r2SCAN+D3(BJ) gives Sb₆SeTe₈ (Cm, #8) a lattice constant a of 7.365 Å, a lattice constant b of 12.76 Å, a lattice constant c of 10.55 Å and a β of the conventional cell of 103.4 °.
vdW-DF2 predicts that a sheet of PbSeO3 (P21/m) (2 layers) has an ionization energy of 6.06 eV.
DFT-PBE gives the (11-20) CaKCO₃F surface (P-6m2, #187) (t_film = 12.9 Å) an ionization energy of 5.72 eV.
MACE-MPA-0 (machine-learned potential) predicts that TaNb2N5 (Cmc21) has a bulk modulus of 198 GPa.
DFT (LDA) gives a Ga-on-Si substitution (Ga_Si) in SiSn (R-3m, #166) (substituted fraction x = 1/14) a density of states within about 0.4 eV of the Fermi level of 0.199 states/eV per atom.
DFT-PBEsol gives Ta₆Zr (R-3, #148) a density of states within about 0.4 eV of the Fermi level of 1.370 states/eV per atom.
DFT-PBE gives the (001) CuCo surface (P2/m, #10) (t_film = 18.2 Å) (remark: doubtful: it includes the strain energy of another functional's geometry) a surface energy of 1.64 J/m².
AM05 predicts that a neutral vacancy on the Cu sublattice (V_Cu) in AlCuAg (Imm2, #44) (supercell size: 27 atoms) has a density of states within about 0.4 eV of the Fermi level of 0.244 states/eV per atom.